First-principles data

Within DFT (PBE), a 2D slab of ZrSnS2Se2 is found to have an energy of formation of -0.9 eV per atom. Within DFT-LDA, zinc-blende Si0.5Ge0.5 (space group F-43m) is found to have an energy of formation of 0.0 eV per atom. orthorhombic Sn2GePb2 (space group Imm2) was studied in DFT-LDA, where its energy of formation equals 0.2 eV per atom. Within SevenNet-l3i5 (machine-learned potential), VNiP (space group F-43m) is found to have an energy of formation of -0.4 eV per atom. Within PET-OMat-S (machine-learned potential), hexagonal NiAuCu2In2 (space group P-6m2) is found to have an energy of formation of 0.0 eV per atom. monoclinic Al3PAs2 (space group Cc) was studied in PBE+D3 (remark: doubtful: it includes the strain energy of another functional's geometry), where its energy of formation equals -0.5 eV per atom. Within DFT (PBE), orthorhombic CuBiCl4 (space group Cmmm) is found to have an energy of formation of -0.8 eV per atom. Within DFT (PBE), rhombohedral TiMoN2 (space group R-3m) (remark: doubtful: it includes the strain energy of another functional's geometry) is found to have an energy of formation of -0.9 eV per atom. tetragonal Pb2NbRuO6 (space group P4/mmm) was studied in SevenNet-l3i5 (machine-learned potential), where its energy of formation equals -1.5 eV per atom. tetragonal Fe2PdNi (space group P4/mmm) was studied in MACE-MPA-0 (machine-learned potential), where its energy of formation equals 0.0 eV per atom. Within DFT (PBE), tetragonal ordered Mg0.75Zn0.25S0.5Se0.5 (space group I4/mmm) is found to have an energy of formation of -1.1 eV per atom. Within DFT (PBE), monoclinic TaNb5C5 (space group Cm) is found to have an energy of formation of -0.7 eV per atom. TaNb2P3 (space group C2) was studied in DFT (PBE) (remark: doubtful: it includes the strain energy of another functional's geometry), where its energy of formation equals -1.0 eV per atom. tetragonal ordered CsPbCl1.5Br1.5 (space group P-4m2) was studied in rSCAN (remark: doubtful: it includes the strain energy of another functional's geometry), where its energy of formation equals -1.6 eV per atom. rhombohedral Zr2NC (space group R-3m) was studied in SevenNet-0 (machine-learned potential), where its energy of formation equals -1.3 eV per atom. Within DFT (PBE), rhombohedral Fe2CoPd (space group R3m) is found to have an energy of formation of 0.1 eV per atom. Within r2SCAN meta-GGA, HfWS4 (space group P-4m2) is found to have an energy of formation of -0.7 eV per atom. Within r2SCAN+rVV10, 1T-HfS2 (remark: doubtful: it includes the strain energy of another functional's geometry) is found to have an energy of formation of -1.9 eV per atom. trigonal ordered VS1.5Te0.5 (space group P3m1) was studied in PBE+D3(BJ), where its energy of formation equals -0.8 eV per atom. Within DFT (PBEsol), cubic LaSrAlTiO6 (space group F-43m) is found to have an energy of formation of -3.4 eV per atom. Al4AsP3 (space group P-43m) was studied in DFT (PBE), where its energy of formation equals -0.6 eV per atom. Within DFT (PBE), tetragonal PbSnMgS3 (space group I4mm) (remark: doubtful: it includes the strain energy of another functional's geometry) is found to have an energy of formation of -0.7 eV per atom. tetragonal TaWAl6 (space group P4/mmm) was studied in r2SCAN meta-GGA (remark: doubtful: it includes the strain energy of another functional's geometry), where its energy of formation equals -0.3 eV per atom. orthorhombic Pb3Se2Te (space group Immm) was studied in DFT (PBE), where its energy of formation equals -0.5 eV per atom.